| formula | case | theory | remark | Hf 4f7/2 BE (vs. E_vac of the adsorbate-free surface, one-point calibration to experiment) [eV] |
|---|---|---|---|---|
| amine-functionalized monoclinic HfO2(001) bearing 3.8 bridging NH2 and 3.8 bridging OH groups per square nanometer | surface Hf atom (bonded to 6 O, and to F of the adsorbate; 1.6 Å below the adsorbate-free surface's top heavy atom) beside reacted NF3 (split into F2N (on N) and F (on Hf)), adsorbed at a surface density of 0.95 × 10¹⁴ per cm² | r2SCAN ΔSCF on r2SCAN+rVV10 geometries | its lab check passed, but had no case like this; the surface is metastable, as it has a lower form; its calibration, in a metal, may not carry over; other products may be lower; less sure for a transition metal in a compound | 21.02 |